r2SCAN+rVV10 predicts that the reaction O-H* + Mo(NMe2)4 → O-Mo(NMe2)3* + HNMe2 (first ligand exchange) on hydroxylated α-cristobalite SiO2(101) with 4.9 single silanols per nm² (1.63 nm² supercell) (remark: not checked against measurements) has an adsorption energy before reaction (negative if bound) of -0.97 eV and a reaction energy at the most stable site found, from separated reactants to separated products of -1.06 eV.

rev-vdW-DF2//r2SCAN+rVV10 predicts that the reaction H(g) + Cl* → HCl(g) (abstraction by a radical) at a surface Ge atom next to Ge on Si(001)-(2×1)-Cl surface (2.36 nm² supercell) (remark: not checked against measurements) has an adsorption energy before reaction (negative if bound) of -0.07 eV, a ΔE_rxn from the separated reactants to the separated products of -1.05 eV, a pre-desorption reaction energy, from separated reactants to adsorbed products of -1.34 eV and a ΔE_des of the gaseous product of 0.28 eV.

r2SCAN+rVV10 predicts that the reaction BH3(g) + Cl* → BH2* + HCl(g) (exchange with a surface group; the two bonds swap partners) at a surface Si atom on Cl-saturated Si(001)-(2×1) surface (cell area 2.36 nm²) (remark: not checked against measurements) has a reactant adsorption energy (negative if bound) of -0.22 eV, a ΔE_rxn (separated reactants → separated products) of 0.70 eV, a pre-desorption reaction energy E_rxn (vs. separated reactants) of 0.28 eV and an energy required to desorb the gaseous product of 0.42 eV.

RPBE//r2SCAN+rVV10 predicts that the reaction SnCl4(g) + H* → SnCl3* + HCl(g) (exchange with a surface group; the two bonds swap partners) at a surface Ge atom on H-covered Ge(110) (1.36 nm² supercell) (remark: not checked against measurements) has an adsorption energy before reaction (negative if bound) of 0.20 eV, a ΔE_rxn from the separated reactants to the separated products of 0.12 eV, a pre-desorption reaction energy, from separated reactants to adsorbed products of 0.13 eV and a ΔE_des of the gaseous product of -0.01 eV.